Simulation summary

Q: What does RPBE give for an O vacancy near the interface of SiO2 on Si(001) (model 2) (1.4 Å into the Si from interface 1, total charge 0, reaction: Si-Si + H2S → Si-SH + H-Si) (remark: one path at one site in one model; may include a change elsewhere in the stack; not checked against measurements)?
A: The E_IS relative to neutral site + H2S(g) is 1.69 eV, the energy of the transition state with respect to the neutral site plus free H2S is 2.73 eV and the final-state energy relative to the isolated neutral site and gas-phase H2S is 1.19 eV.